Computed values

compound	space group	case	method	result
Co2MnWP2	Pmn21	-	MACE-MPA-0 (machine-learned potential)	isotropic shear modulus μ (Hill approximation) 100.8 GPa; aggregate Young's modulus Y (VRH) 252.7 GPa; ω_max(Γ) of the simulation cell 412.1 cm^-1; ΔE_mix vs. Pnma CoWP and Pnma CoMnP 22.60 meV/atom
rhombohedral diantimony triselenide	-	two-dimensional structure, 1L	PET-MAD-S 1.6+D3(BJ) (machine-learned potential)	energy of cleavage 0.37 J m-2